At the scalar-relativistic PBE0 level, an isolated pair of neutral Li and Ta atoms (lowest electronic state found, relative to the separate atoms) (remark: not checked against measurements; lacks spin-orbit coupling, which matters here) shows a V(r = 0.7 Å) of 121.7 eV, a V(r = 0.8 Å) of 75.47 eV, a V(r = 0.9 Å) of 47.39 eV, a V(r = 1 Å) of 29.89 eV, a V(r = 1.1 Å) of 18.98 eV and a V(r = 1.2 Å) of 12.24 eV.
At the scalar-relativistic CCSD(T) level, a pair of neutral Y and Lu atoms in vacuum (lowest state found, referenced to the free atoms) (remark: not checked against measurements) shows a V(r = 1.6 Å) of 17.91 eV, a V(r = 1.8 Å) of 7.816 eV, a V(r = 2 Å) of 3.020 eV, a V(r = 2.2 Å) of 0.993 eV and a V(r = 2.4 Å) of 0.036 eV.
According to scalar-relativistic Hartree-Fock, an isolated pair of neutral O and V atoms (lowest electronic state found, relative to the separate atoms) (remark: not checked against measurements) has a V(r = 0.125 Å) of 9202.0 eV, a V(r = 0.15 Å) of 6724.4 eV, a V(r = 0.2 Å) of 3876.8 eV, a V(r = 0.25 Å) of 2406.6 eV, a V(r = 0.3 Å) of 1592.1 eV and a V(r = 0.35 Å) of 1111.9 eV.
At the scalar-relativistic MP2 level, an isolated pair of neutral Ne and Fe atoms (lowest electronic state found, relative to the separate atoms) (remark: not checked against measurements) shows a V(r = 1.6 Å) of 3.292 eV, a V(r = 1.8 Å) of 1.707 eV, a V(r = 2 Å) of 0.999 eV, a V(r = 2.2 Å) of 0.608 eV, a V(r = 2.4 Å) of 0.369 eV and a V(r = 2.6 Å) of 0.221 eV.
According to scalar-relativistic CCSD(T), a pair of neutral C and P atoms in vacuum (lowest state found, referenced to the free atoms) (remark: not checked against measurements) has a V(r = 0.07 Å) of 11625.7 eV, a V(r = 0.1 Å) of 6895.8 eV, a V(r = 0.125 Å) of 4848.0 eV, a V(r = 0.15 Å) of 3589.0 eV, a V(r = 0.2 Å) of 2184.5 eV and a V(r = 0.25 Å) of 1433.6 eV.
At the scalar-relativistic ωB97M-V level, a pair of neutral Kr and W atoms in vacuum (lowest state found, referenced to the free atoms) (remark: not checked against measurements; lacks spin-orbit coupling, which matters here) shows a V(r = 3 Å) of 0.159 eV and a V(r = 3.25 Å) of 0.083 eV.
According to scalar-relativistic PBE0, a pair of neutral Ba and Ta atoms in vacuum (lowest state found, referenced to the free atoms) (remark: not checked against measurements) has a V(r = 0.9 Å) of 491.1 eV, a V(r = 1 Å) of 313.5 eV and a V(r = 1.1 Å) of 203.1 eV.
At the scalar-relativistic CCSD(T) level, a pair of neutral V and Ge atoms in vacuum (lowest state found, referenced to the free atoms) (remark: not checked against measurements) shows a V(r = 1.4 Å) of 16.11 eV, a V(r = 1.5 Å) of 9.709 eV, a V(r = 1.6 Å) of 5.499 eV, a V(r = 1.8 Å) of 0.988 eV and a V(r = 2 Å) of -0.720 eV.
At the scalar-relativistic PBE0 level, a pair of neutral S and Ga atoms in vacuum (lowest state found, referenced to the free atoms) (remark: not checked against measurements) shows a V(r = 0.5 Å) of 970.7 eV, a V(r = 0.6 Å) of 539.4 eV, a V(r = 0.7 Å) of 301.8 eV, a V(r = 0.8 Å) of 178.1 eV, a V(r = 0.9 Å) of 110.6 eV and a V(r = 1 Å) of 70.87 eV.
At the scalar-relativistic PBE0 level, a pair of neutral Al and K atoms in vacuum (lowest state found, referenced to the free atoms) (remark: not checked against measurements) shows a V(r = 0.9 Å) of 113.3 eV, a V(r = 1 Å) of 79.49 eV, a V(r = 1.1 Å) of 54.27 eV, a V(r = 1.2 Å) of 36.84 eV, a V(r = 1.3 Å) of 25.18 eV and a V(r = 1.4 Å) of 17.46 eV.
According to scalar-relativistic r2SCAN, a pair of neutral Sc and Ba atoms in vacuum (lowest state found, referenced to the free atoms) (remark: not checked against measurements) has a V(r = 1.2 Å) of 82.38 eV, a V(r = 1.3 Å) of 56.62 eV, a V(r = 1.4 Å) of 39.38 eV, a V(r = 1.5 Å) of 27.27 eV, a V(r = 1.6 Å) of 18.62 eV and a V(r = 1.8 Å) of 8.299 eV.
According to scalar-relativistic ωB97M-V, a pair of neutral Si and Xe atoms in vacuum (lowest state found, referenced to the free atoms) (remark: not checked against measurements) has a V(r = 0.25 Å) of 7986.8 eV, a V(r = 0.3 Å) of 5332.1 eV, a V(r = 0.35 Å) of 3669.8 eV, a V(r = 0.4 Å) of 2582.9 eV, a V(r = 0.45 Å) of 1874.7 eV and a V(r = 0.5 Å) of 1402.2 eV.
At the scalar-relativistic LDA level, a pair of neutral Ca and Zn atoms in vacuum (lowest state found, referenced to the free atoms) (remark: not checked against measurements) shows a V(r = 0.2 Å) of 11086.9 eV, a V(r = 0.25 Å) of 6765.4 eV, a V(r = 0.3 Å) of 4351.2 eV, a V(r = 0.35 Å) of 2949.3 eV, a V(r = 0.4 Å) of 2095.2 eV and a V(r = 0.45 Å) of 1535.0 eV.
According to scalar-relativistic LDA, a pair of neutral Be and W atoms in vacuum (lowest state found, referenced to the free atoms) (remark: not checked against measurements; lacks spin-orbit coupling, which matters here) has a V(r = 1.3 Å) of 8.320 eV, a V(r = 1.4 Å) of 4.997 eV, a V(r = 1.5 Å) of 2.765 eV, a V(r = 1.6 Å) of 1.255 eV, a V(r = 1.8 Å) of -0.334 eV and a V(r = 2 Å) of -1.608 eV.
According to scalar-relativistic r2SCAN, a pair of neutral Ne and Hg atoms in vacuum (lowest state found, referenced to the free atoms) (remark: not checked against measurements) has a V(r = 2 Å) of 1.865 eV, a V(r = 2.2 Å) of 0.893 eV, a V(r = 2.4 Å) of 0.422 eV, a V(r = 2.6 Å) of 0.192 eV, a V(r = 2.8 Å) of 0.080 eV and a V(r = 3 Å) of 0.026 eV.
At the scalar-relativistic r2SCAN level, a pair of neutral Be and Zr atoms in vacuum (lowest state found, referenced to the free atoms) (remark: not checked against measurements; r2SCAN's free Zr atom has a configuration that isn't the lowest in CCSD(T)) shows a V(r = 1.3 Å) of 9.003 eV, a V(r = 1.4 Å) of 6.082 eV, a V(r = 1.5 Å) of 4.159 eV, a V(r = 1.6 Å) of 2.791 eV, a V(r = 1.8 Å) of 0.877 eV and a V(r = 2 Å) of -0.356 eV.